Simulation summary

Formula & System & Functional & Remark & Mean net Bader charge on the cations of cation layer 1 [e] & Mean net Bader charge on the cations of cation layer 2 [e] & Mean net Bader charge on the cations of cation layer 3 [e] & Mean net Bader charge on the cations of cation layer 4 [e] & Mean net Bader charge on the cations of cation layer 5 [e] & Mean net Bader charge on the cations of cation layer 6 [e] \\
\hline
wurtzite-phase Al0.67Sc0.33N(0001) layer between two molybdenum (110) contacts held at the same potential & 8 cation planes thick, ordered alloy with zigzag chains of the rarer cation, bcc Mo strained to fit the film, abrupt single-domain model, polarized from bottom to top, with one N vacancy in the layer of cation plane 2 from the bottom, one per 83 Å², neutral cell, planes counted from the interface that the polarization points away from & r2SCAN+rVV10 & not checked against measurements & 2.16 & 2.07 & 2.23 & 2.22 & 2.22 & 2.23 \\
a shorted capacitor of polar (Pca21) Hf0.5Zr0.5O2 (001) between Ti-ended TiN(111) electrodes & 8 cation planes thick, ordered alloy, rock-salt TiN strained to fit the film, abrupt single-domain model, polarization counted from cubic fluorite, with Nb in place of the metal of the electrode's first plane at its top interface, polarized toward the top interface, planes counted from the interface that the polarization points away from & r2SCAN+rVV10 & not checked against measurements & 2.24 & 2.66 & 2.67 & 2.67 & 2.67 & 2.67 \\
orthorhombic (Pca2_1) Hf0.5Zr0.5O2(001) ferroelectric capacitor with Mo(110) electrodes at zero bias & 8 cation planes thick, ordered alloy, bcc Mo strained to fit the film, abrupt single-domain model, polarization counted from cubic fluorite, with Ta in place of the metal of the electrode's first plane at its top interface, polarized away from the top interface, planes counted from the interface that the polarization points away from & r2SCAN+rVV10 & not checked against measurements & 2.36 & 2.67 & 2.67 & 2.67 & 2.67 & 2.67 \\
a shorted capacitor of wurtzite Al0.67Sc0.33N (0001) between Pt(111) electrodes & 8 cation planes thick, ordered alloy with zigzag chains of the rarer cation, fcc Pt strained to fit the film, abrupt single-domain model, with Mo in place of the metal of the electrode's first plane at its top interface, polarized away from the top interface, planes counted from the interface that the polarization points away from & r2SCAN+rVV10 & not checked against measurements; an electrode reconstructed & 2.17 & 2.23 & 2.23 & 2.23 & 2.22 & 2.23 \\